DFT results

formula, symmetry, functional, remark, total magnetic moment per atom [μB per atom], measured
AgFeCl5, C2/m, r2SCAN+rVV10, -, 0.57, -
Na2AuO, Pnnm, r2SCAN meta-GGA, -, 0.00, -
RbGeCl3, Pc, r2SCAN+rVV10, -, 0.00, -
CaZnOS, R3m, r2SCANh, -, 0.00, -
monoclinic bismuth ferrite, "Cm, No. 8", r2SCAN meta-GGA, -, 0.00, "BiFeO3 (perovskite): saturation moment per atom = 0.01 μB (in a saturating field, 5 K, weak ferromagnetism of canted antiferromagnet, epitaxial film, SQUID magnetometry)"
monoclinic MnVO₇S, "P2₁, No. 4", r2SCAN+U+rVV10, the magnetic order is undecided, 0.40, -
triclinic FeNi₂NaO₆, "P1, No. 1", r2SCAN meta-GGA, the magnetic order is undecided, 0.00, -
VF2, P42/mnm, DFT (PBE), -, 0.00, -